First-principles data

Within r2SCAN+rVV10, Mo(C6H6)2 adsorbed on a full inhibitor layer of bis(dimethylamino)dimethylsilane (bound by SiMe2(NMe2)2 → SiC4H12N* + C2H6N*; 1.1 per nm²), less one molecule per cell, on clean (100)-oriented TiN surface (cell footprint 1.78 nm²) (remark: its electronic state is in doubt) is found to have a nearest-neighbour distance from the molecule's C to surface Ti of 3.06 Å, a precursor Mo height above the top non-hydrogen atom of the undisturbed layer of 1.7 Å and a Bader charge of the adsorbate of -0.06 e.